Computed values

(110)-oriented L10 FeNi surface, slab thickness = 3.5 Å
functional: r²SCAN
specific surface energy: 2.52 J m⁻²

hafnium cobalt nickel silicide HfCoNiSi2 (space group #119), (100) surface plane, slab thickness = 3.7 Å
functional: GGA-PBE
specific surface energy: 2.08 J m⁻²

Ba2LaTaO6 (space group C2/m), (010) surface, 9.1 Å film
functional: SevenNet-l3i5 (machine-learned potential)
specific surface energy: 1.04 J m⁻²

zincite (OZn), (10-10) surface plane, slab thickness = 8.5 Å
functional: GGA-PBEsol
remark: doubtful: it includes the strain energy of another functional's geometry
specific surface energy: 0.92 J m⁻²